DFT results

According to DD-PBE0 on r2SCAN+rVV10 geometries, perovskite SrTiO3 with 1 N for O and 1 F for O in 4 formula units (lowest arrangement found, stress-free, space group Pm) (remark: not checked against measurements; functionals give different space groups) has a calculated E_g of 2.97 eV.
According to HSE06 on r2SCAN+rVV10 geometries, antipolar orthorhombic (Pbca) HfO2 with Al on 12.5% of the cation sites and compensating vacancies on 3.12% of the O sites (stress-free, one quasi-random Hf28Al4O62 cell) (remark: not checked against measurements) has a calculated E_g (counting any defect levels) of 5.52 eV.
At the HSE06 on r2SCAN+rVV10 geometries level, (Mg, Hf)-codoped w-AlN with Mg on 8.33% and Hf on 8.33% of cation sites (stress-free, one quasi-random Al40Mg4Hf4N48 cell) (remark: this method missed its lab check) shows a calculated E_g (counting any defect levels) of 3.95 eV.
According to HSE06 on r2SCAN+rVV10 geometries, the P21/c monoclinic phase of HfO2 with Ca dopants at 3.12% of cation sites and charge-neutralizing O vacancies at 1.56% of sites (clamped to the polar phase's (111) plane at +1% biaxial strain, in its own lowest orientation, one quasi-random Hf31CaO63 cell) (remark: not checked against measurements) has a calculated E_g (counting any defect levels) of 5.24 eV.
According to HSE06 on r2SCAN+rVV10 geometries, AlN, layered hexagonal, buckling suppressed by constraint, In dopant on 33.3% of cation sites (clamped to the wurtzite phase's (0001) plane at 0% biaxial strain, one quasi-random Al32In16N48 cell) (remark: this method missed its lab check) has a calculated E_g (counting any defect levels) of 3.01 eV.
At the DD-PBE0 on r2SCAN+rVV10 geometries level, anatase-phase TiO2 in which 1 Ga and 1 Ta replace Ti atoms in a cell of 8 formula units (lowest arrangement found, stress-free, space group P-42m) (remark: not checked against measurements) shows a calculated E_g of 3.71 eV.
According to HSE06 on r2SCAN+rVV10 geometries, Al0.75Sc0.25N:Hf,C (layered hexagonal, planarity enforced, Hf = 8.33% of cations, C = 8.33% of anions) (stress-free, one quasi-random Al32Sc12Hf4C4N44 cell) (remark: this method missed its lab check) has a calculated E_g (counting any defect levels) of 2.26 eV.
At the HSE06 on r2SCAN+rVV10 geometries level, GaN:Zn,Si (4.17 and 4.17 cat%, respectively), layered hexagonal structure with the layers fixed flat (stress-free, one quasi-random Ga44Zn2Si2N48 cell) (remark: this method missed its lab check) shows a calculated E_g (counting any defect levels) of 2.74 eV.
According to r2SCAN+rVV10, (Ca, Ti)-codoped w-GaN with Ca on 16.7% and Ti on 16.7% of cation sites (stress-free, one quasi-random Ga32Ca8Ti8N48 cell) (remark: the same calculation in HSE06 missed its lab check) has a calculated E_g (counting any defect levels) of 1.74 eV.
According to HSE06 on r2SCAN+rVV10 geometries, antipolar orthorhombic (Pbca) Hf0.5Zr0.5O2 doped with 6.25 cat.% Ca, charge-compensated by oxygen vacancies on 3.12% of the O sites (stress-free, one quasi-random Hf15Zr15Ca2O62 cell) (remark: not checked against measurements) has a calculated E_g (counting any defect levels) of 5.30 eV.
At the r2SCAN+rVV10 level, wurtzite Al0.75Sc0.25N with oxygen substituted on 6.25% of anion sites and a compensating cation-vacancy concentration of 2.08% of cation sites (stress-free, one quasi-random Al35Sc12N45O3 cell) (remark: the same calculation in HSE06 missed its lab check) shows a calculated E_g (counting any defect levels) of 3.73 eV.
At the HSE06 on r2SCAN+rVV10 geometries level, La-doped wurtzite GaN with La on 16.7% of cation sites (stress-free, one quasi-random Ga40La8N48 cell, uniform polarization reversal through the layered hexagonal structure) shows a calculated E_g (at the transition state) of 2.30 eV.
According to r2SCAN meta-GGA, (Y,Ta)-codoped HfO2 in the non-polar Pbcn phase, with Y on 6.25% and Ta on 6.25% of cation sites (stress-free, one quasi-random Hf28Y2Ta2O64 cell) (remark: not checked against measurements) has a calculated E_g (counting any defect levels) of 4.73 eV.
At the HSE06 hybrid DFT level, polar orthorhombic (Pca21) HfO2 with Y on 3.12% of the cation sites, Sc on 3.12% of the cation sites and compensating vacancies on 1.56% of the O sites (stress-free, one quasi-random Hf30YScO63 cell) (remark: not checked against measurements) shows a calculated E_g (counting any defect levels) of 5.16 eV.
At the HSE06 on r2SCAN+rVV10 geometries level, polar orthorhombic (Pca21) Hf0.5Zr0.5O2 with Ba on 6.25% of the cation sites and compensating vacancies on 3.12% of the O sites ((001) film at -2% biaxial strain, one quasi-random Hf15Zr15Ba2O62 cell) (remark: not checked against measurements) shows a calculated E_g (counting any defect levels) of 5.39 eV.
According to HSE06 on r2SCAN+rVV10 geometries, Al0.67Sc0.33N:Mg,O (layered hexagonal, planarity enforced, Mg = 2.08% of cations, O = 2.08% of anions) (stress-free, one quasi-random Al31Sc16MgN47O cell) (remark: this method missed its lab check) has a calculated E_g (counting any defect levels) of 2.87 eV.
At the HSE06 on r2SCAN+rVV10 geometries level, (Zn, Hf)-codoped w-AlN with Zn on 16.7% and Hf on 16.7% of cation sites ((0001) film at 0% biaxial strain, one quasi-random Al32Zn8Hf8N48 cell) (remark: this method missed its lab check) shows a calculated E_g (counting any defect levels) of 3.20 eV.
According to DD-PBE0 on r2SCAN+rVV10 geometries, rutile TiO2 with 2 Ga for Ti and 2 interstitial Li in 8 formula units (lowest arrangement found, stress-free, space group C2) (remark: not checked against measurements; functionals give different forms of the rutile cell) has a calculated E_g of 4.31 eV.
According to G0W0@PBEsol on r2SCAN+rVV10 geometries, perovskite-structured KNbO3 ((001) film at +2% biaxial strain, space group Amm2) (remark: not checked against measurements) has a calculated E_g of 3.91 eV.
According to HSE06 hybrid DFT, Sc/F co-substituted polar orthorhombic HfO2, Sc at 12.5% of the cation sublattice and F at 6.25% of the anion sublattice (stress-free, one quasi-random Hf28Sc4O60F4 cell) (remark: not checked against measurements) has a calculated E_g (counting any defect levels) of 6.10 eV.
At the DFT-LDA level, monoclinic (P21/c) HfO2 with Ti on 18.8% of the cation sites (stress-free, one quasi-random Hf26Ti6O64 cell) (remark: not checked against measurements) shows a calculated E_g (counting any defect levels) of 2.88 eV.
At the DFT-LDA level, polar orthorhombic (Pca21) HfO2 with Be on 3.12% of the cation sites and compensating vacancies on 1.56% of the O sites ((001) film at +2% biaxial strain, one quasi-random Hf31BeO63 cell) (remark: not checked against measurements) shows a calculated E_g (counting any defect levels) of 3.61 eV.
According to r2SCAN+rVV10, Y-doped, O-deficient Pca2_1 Hf0.5Zr0.5O2 with Y on 6.25% of cation sites and O vacancies on 1.56% (charge-compensating) plus 3.12% (uncompensated) of the O sites (stress-free, one quasi-random Hf15Zr15Y2O61 cell) (remark: not checked against measurements) has a calculated E_g (counting any defect levels) of 1.37 eV.
At the DFT (PBEsol) level, polar orthorhombic (Pca21) Hf0.5Zr0.5O2 with Sr on 3.12% of the cation sites and compensating vacancies on 1.56% of the O sites ((111) film at -2% biaxial strain, one quasi-random Zr16Hf15SrO63 cell) (remark: not checked against measurements) shows a calculated E_g (counting any defect levels) of 3.62 eV.